Computed values

formula; space group; case; method; remark; result
Sc2SnC; P63/mmc; (11-20) surface; r²SCAN; -; surface energy 1.5 J/m²
KZnSb; P-6m2; -; r²SCAN+rVV10; -; "density 4.07 g/cm³; energy above competing phases 13 meV/atom; cohesive energy 2.29 eV/atom"
Cu2IrRh; No. 166; -; r²SCAN; -; volume 13 Å³ per atom
HO–Si–Si(O)–CH3 surface dimer under +1% strain; -; -; GGA-PBE; -; strain and crowding energy 1.02 eV per dimer
Si-face 3C-SiC(111) terminated with 2/3 ML CN and 1/3 ML I under −1% strain; -; -; GGA-PBEsol; -; grafting energy 0.386 eV per site
350 °C-annealed GaSb with an AlSb content of 40% and zinc doping of 10^18.9 cm⁻³ (growth conditions: 440 °C, anion share 0.5, 10^−3 bar hydrogen); -; -; HSE (33% exact exchange) defect energies in mass action; -; "log10 of the holes per cm³ 18.90; log10 of the solubility per cm³ 19.97; supersaturation -0.350 eV"
NbSSi; No. 71; -; GGA-PBE; -; volume 17 Å³ per atom
Mg3Rh; No. 185; -; r²SCAN; -; "density 3.96 g/cm³; energy above competing phases 4 meV/atom; cohesive energy 2.98 eV/atom; states at Fermi level 0.41 per eV per atom"
SnSe-based alloy (SnS fraction: 35%, dopant: Na, doping level: 10^17/cm³, growth temp.: 360 °C, anion share: 1); -; -; VASP (PBEsol with hybrid band edges); in holes, at the solubility limit; log10 of the doping limit per cm³ 19.74
Ba2Br2CdO2; No. 12; -; r²SCAN+rVV10; -; "density 5.40 g/cm³; energy above competing phases -2 meV/atom; cohesive energy 4.40 eV/atom"
HS–Si–O–Si–NH2 dimer under +0.5% strain; -; -; GGA-PBE; -; strain and crowding energy 0.06 eV per dimer
zinc hexafluorostannate; No. 201; -; r²SCAN; -; "density 4.35 g/cm³; energy above competing phases 8 meV/atom; cohesive energy 3.93 eV/atom"
spinel zinc gallate; -; ion: Zn, by: vacancy; the learned potential PET-MAD (on structures that it relaxed and DFT didn't); -; "migration barrier for Zn by vacancies, by a learned potential 0.69 eV; migration barrier for Zn by vacancies in all three directions, by a learned potential 0.69 eV"
BiPd2Y; No. 225; -; r²SCAN+rVV10; -; volume 20 Å³ per atom
In8La5Sr3; No. 221; -; r²SCAN+rVV10; -; "density 6.24 g/cm³; cohesive energy 3.60 eV/atom; states at Fermi level 0.526 per eV per atom"
AsMo2VW6; No. 129; -; a learned potential, on slabs that it relaxed and DFT didn't; -; "mean surface energy of the equilibrium shape, from slabs that a learned potential relaxed and DFT didn't 1.12 J/m²; share of the equilibrium shape on its main form of face, from slabs that a learned potential relaxed and DFT didn't 78 %; flatness of the equilibrium shape, from slabs that a learned potential relaxed and DFT didn't 6.61; elongation of the equilibrium shape, from slabs that a learned potential relaxed and DFT didn't 1; sphericity of the equilibrium shape, from slabs that a learned potential relaxed and DFT didn't 0.54"